Computed values

At the PET-OMat-S (machine-learned potential) level, substitutional cadmium on the indium site (Cd(In)) in Rh2InSi [P4/mmm, #123] (1/8 substitution) shows a substitution energy E_sub of -0.2 eV.

According to mBEEF, substitutional lead on the sodium site (Pb(Na)) in Rb2Na2ThO4 [C2/m, #12] (1/6 substitution) (remark: doubtful: it includes the strain energy of another functional's geometry) has a substitution energy E_sub of 1.8 eV.

At the r²SCAN level, substitutional copper on the silver site (Cu(Ag)) in ScAg2In [Fm-3m, #225] (1/16 substitution) shows a substitution energy E_sub of 0.1 eV.

According to HSE06, substitutional chromium on the platinum site (Cr(Pt)) (site 2 of 2) in HfSnPt2Se8 [P2/m, #10] (1/4 substitution) (remark: doubtful: it includes the strain energy of another functional's geometry) has a substitution energy E_sub of -0.5 eV.

At the optPBE-vdW level, substitutional tantalum on the niobium site (Ta(Nb)) in TiNbAl2 [P4/mmm, #123] (1/8 substitution) shows a substitution energy E_sub of 0.2 eV.

According to optB88-vdW, substitutional lead on the gallium site (Pb(Ga)) (next to 3 As and 1 P) in ordered GaP0.125As0.875 [I-42m, #121] (1/16 substitution) (remark: doubtful: it includes the strain energy of another functional's geometry) has a substitution energy E_sub of 1.6 eV.

According to r2SCAN+SOC, substitutional germanium on the indium site (Ge(In)) in Y6RuIn2 [P31m, #157] (1/6 substitution) (remark: doubtful: it includes the strain energy of another functional's geometry) has a substitution energy E_sub of -1.0 eV.

According to SevenNet-0 (machine-learned potential), substitutional iridium on the palladium site (Ir(Pd)) in ZrPd2O6 [P-31m, #162] (1/6 substitution) has a substitution energy E_sub of -1.6 eV.